Compound & Space group & Case & Theory & E$_{surf}$ [J m⁻²] \\
\hline
monoclinic WMoSe$_{2}$S$_{2}$(010) surface & #6 & - & r²SCAN+rVV10 & 1.65 \\
YAlTeO6 & P-31c & (11-24) surface & r²SCAN & 1.41 \\
cubic Nb$_{13}$Ge$_{3}$(331) surface & #202 & - & r²SCAN & 2.35 \\
Hg3IrO6 & R-3 & (10-11) surface & r²SCAN & 0.50 \\
tetragonal LaOsGe$_{3}$(001) surface & #107 & - & r²SCAN+rVV10 & 1.45 \\
monoclinic KTlRe$_{2}$O$_{8}$(100) surface & #4 & - & r²SCAN & 0.14 \\
tetragonal AgZnPS$_{4}$(301) surface & #82 & - & r²SCAN+rVV10 & 0.44 \\
1T-TiTe2 & P-3m1 & (0001) surface & r²SCAN+rVV10 & 0.19 \\
hexagonal CrB$_{2}$(10$\bar{1}$1) surface & #194 & spin polarization neglected & r²SCAN & 2.95 \\
tetragonal BaPb$_{3}$O(001) surface & #129 & - & r²SCAN & 0.21 \\
LiGaAs4 & P41 & (100) surface & r²SCAN & 0.64 \\
ZrNb2SnH6 & I4/mmm & (105) surface & r²SCAN & 0.98 \\